Computed values

A neutral In vacancy in In2TiO5 (Cmcm) (48-atom cell) was studied in HLE17 (remark: doubtful), where its total spin magnetic moment of the cell equals 1 μB and its maximum local spin moment equals 0.679 μB.
Sc3RhGa2 (P4/mmm) was studied in HSE06, where its DOS within ~0.2 eV of E_F equals 0.318 states/eV per atom.
Within HSE06, Y2Fe3Al (P63/mmc, #194) (remark: doubtful: the cells may be in different spin or electronic states, so their differences needn't come from the stated change) is found to have a DOS within ~0.4 eV of E_F of 0.569 states/eV per atom, a DOS spin polarization near E_F of -28.10 % and a maximum local spin moment of 2.810 μB.
Within optB88-vdW, a neutral Ta vacancy defect (Vac(Ta)) (4-fold site) in Ta5GaSi2 (I4/mcm, #140) (periodic cell with 32 atoms) is found to have a DOS within ~0.4 eV of E_F of 0.417 states/eV per atom.
Tl substituting for Al in ZrIrNiAl (F-43m) (1 in 8) was studied in rMS-RPBEl (remark: doubtful: it includes the strain energy of another functional's geometry), where its energy of substitution equals 2.05 eV.
Within mBEEF, Bi substituting for Se (next to 5 Ag and 1 Te) in Ag4TeSe5 (I4/m) (1 in 15) (remark: doubtful: it includes the strain energy of another functional's geometry) is found to have an energy of substitution of 0.08 eV.
Cu on the Ni site (Cu(Ni)) (site 2 of 2) in FeCoNiB3 (Cm, #8) (sublattice concentration 1/6) was studied in PET-OMat-S (machine-learned potential), where its energy of substitution equals 1.19 eV.
Within HSE06, Si substituting for B in Eu3B2O6 (R-3c) (1 in 8) is found to have a calculated largest energy gap near the Fermi level of 2.237 eV, a calculated highest occupied to lowest unoccupied eigenvalue gap of 0.136 eV, a total spin magnetic moment of the cell of 83 μB and a maximum local spin moment of 6.818 μB.
A neutral Cr-on-Mo antisite (Cr(Mo)) in Hf2Mo3Cr (R-3m, #166) (24-atom cell, chemical potentials of the pure elements) was studied in PBEsol, where its ΔE_f equals 0.19 eV.
Within PBEsol, Pd on the Au site (Pd(Au)) in Ba4SrAu (P21/m, #11) (sublattice concentration 1/4) is found to have a calculated highest occupied to lowest unoccupied eigenvalue gap of 0.000 eV.
Within r2SCAN+SOC, a neutral Ba vacancy in Ba4Pd3 (I-43d) (28-atom cell, Ba-rich) (remark: doubtful: it includes the strain energy of another functional's geometry) is found to have a ΔE_f of 1.68 eV.
Within N12, the (010) surface plane of SnPtS2Te2 (Imm2, #44) (film thickness 7.8 Å) is found to have an electron affinity χ of 4.51 eV.
P substituting for N (site 1 of 3) in ScHf4N5 (C2/m) (1 in 15) was studied in r²SCAN (remark: doubtful), where its energy of substitution equals 3.22 eV.
Within HSE06, Hg7SeTe6 (Cm, #8) is found to have a calculated highest occupied to lowest unoccupied eigenvalue gap of 0.055 eV.
Within AM05, MgHgI2 (R-3m) is found to have an average electron effective mass of 0.56 m0.
Within HSEsol, Mg2Zn3SSe4 (Cm, #8) is found to have an average electron effective mass of 0.17 m0.
Pt2Au19Cu14 (P1) (close pair) was studied in PBEsol, where its DOS within ~0.4 eV of E_F equals 0.316 states/eV per atom and its E(pair) − E(isolated defects) equals -0.003 eV.
Within r²SCAN, Li on the Cu site (Li(Cu)) in PdCu4Sb (F-43m, #216) (sublattice concentration 1/16) is found to have a unit cell dimension a of 6.912 Å, an average distance from the dopant site to its 6 nearest neighbors of 2.451 Å and a volume change per atom of -0.083 %.
TaNi2Zn (P4/mmm, #123) was studied in PBEsol+DMFT, where its calculated bandgap energy equals 0.00 eV.
A neutral I vacancy defect (Vac(I)) (site 3 of 4) in zirconium tetraiodide (C2/c, #15) (periodic cell with 40 atoms) was studied in HISS, where its calculated largest energy gap near the Fermi level equals 1.468 eV, its calculated highest occupied to lowest unoccupied eigenvalue gap equals 1.242 eV, its total spin magnetic moment of the cell equals 1 μB and its maximum local spin moment equals 0.381 μB.
Within HSE06, the (110) surface plane of AgIn4 (I4/m, #87) (film thickness 4.9 Å) is found to have an electron work function of 4.32 eV.
Within r²SCAN, the (001) surface plane of rock-salt yttrium monoselenide (film thickness 14.2 Å) is found to have a surface energy per unit area of 0.46 J/m2.
Within BEEF-vdW, Zn3In2Ge3N8 (Cmm2, #35) is found to have a DOS within ~0.4 eV of E_F of 0.084 states/eV per atom.
A neutral Mg vacancy defect (Vac(Mg)) (site 1 of 2) in MgZnO2 (Pmc21, #26) (periodic cell with 32 atoms) was studied in r2SCAN+rVV10, where its total spin magnetic moment of the cell equals 2 μB and its maximum local spin moment equals 0.469 μB.